## ZrC2 (P6/mmm), on the lattice of ZrB2
WC results
density of states within about 0.2 eV of the Fermi energy: 0.324 states/eV per atom
average v<sub>F</sub>: 7.975 10⁵ m/s

## Pt2Ga3 (P-3m1), +1.5% biaxial strain in the (0001) plane, other dimensions held
PBE results
density of states within about 0.2 eV of the Fermi energy: 0.226 states/eV per atom

## BaAl4 (I4/mmm)
LDA results
density of states within about 0.2 eV of the Fermi energy: 0.268 states/eV per atom

## fcc calcium (Fm-3m)
PBEsol results
remark: doubtful: the average over energy may be far from the value at the Fermi level itself, and can even change the other way
density of states within about 0.2 eV of the Fermi energy: 1.290 states/eV per atom

## D022 vanadium trialuminide, +1% (001) biaxial strain
r2SCAN results
remark: doubtful
density of states within about 0.2 eV of the Fermi energy: 0.162 states/eV per atom

## epsilon-hafnium dihydride, (001) plane strained biaxially by +1.6%, remaining dimensions unchanged
r2SCAN results
density of states within about 0.2 eV of the Fermi energy: 0.160 states/eV per atom
average v<sub>F</sub>: 5.257 10⁵ m/s
intraband plasma frequency ω<sub>p</sub> (isotropic average): 4.028 eV
unscreened plasma energy in the basal plane: 4.033 eV
c-axis unscreened plasma energy: 4.020 eV
mean ρ<sub>0</sub> × λ over crystal directions: 19.60 10⁻¹⁶ Ω m²

## TiAl<sub>2</sub> (I4/mmm)
r2SCAN+SOC results
density of states within about 0.2 eV of the Fermi energy: 0.472 states/eV per atom
average v<sub>F</sub>: 4.831 10⁵ m/s

## A15 V<sub>3</sub>Pt (Pm-3n)
LDA results
density of states within about 0.2 eV of the Fermi energy: 1.381 states/eV per atom